With HSE06, we obtain for orthorhombic Mn<sub>6</sub>C<sub>2</sub>O (Cmmm) (remark: doubtful: it includes the strain energy of another functional's geometry) a relative energy vs. P42/mnm ordering of -65.54 meV/atom.
Calculations on tetragonal copper(II) tantalate (CuTa<sub>2</sub>O<sub>6</sub>) (P-42<sub>1</sub>m) with TPSSh (remark: doubtful: it includes the strain energy of another functional's geometry) yield a relative energy vs. P42/mnm ordering of 1.756 meV/atom.
Calculations on orthorhombic PdTa<sub>2</sub>O<sub>6</sub> (Cmmm) with SevenNet-0 (machine-learned potential) yield a relative energy vs. P42/mnm ordering of 54.84 meV/atom.